First-principles data

According to DFT-HSE06, Ga on Mo's site in free-standing monolayer 2H-MoS2 (remark: such sites, shapes and spins missed their lab check) has a distance from the Ga atom to its nearest neighbour, S (charge +1) of 2.25 Å, a Bader charge of the Ga atom (charge +1) of 1.32 e, a distance from the Ga atom to its nearest neighbour, S (charge 0) of 2.44 Å, a Bader charge of the Ga atom (charge 0) of 1.36 e, a distance from the Ga atom to its nearest neighbour, S (charge -1) of 2.41 Å and a Bader charge of the Ga atom (charge -1) of 1.38 e.